| compound | space group | method | result | experimental value |
|---|---|---|---|---|
| antifluorite Mg$_{2}$Si | - | GW (G0W0 from r²SCAN) | calculated E$_{g}$^dir 2.68 eV; Z(VBM) 0.75; renormalisation factor Z at the conduction-band minimum 0.77 | smallest direct gap 2.1 eV (fluorite, Γ15 to Γ1 transition, from optical spectra) |
| KCu$_{3}$O$_{2}$(AsO$_{4}$)$_{2}$ | No. 12 | DFT-r2SCAN | calculated E$_{g}$^dir 0.42 eV | - |
| Sr3GeI8 | C222 | r²SCAN+rVV10 | calculated E$_{g}$^dir 3.49 eV; calculated SOC-corrected band gap 3.27 eV | - |
| C$_{4}$H$_{8}$Br$_{4}$Si | No. 114 | DFT-HSE06 | calculated E$_{g}$^dir 5.51 eV; calculated SOC-corrected band gap 5.43 eV | - |